First-principles data

[a calculation of the electrons' pair interaction (RPA screening on LDA's bands)] HoMgGe (P-62m): Coulomb parameter μ = 0.58